According to TM, rhombohedral lead(II) zirconate (PbZrO₃) (No. 148) has a me* of 0.95 m_0.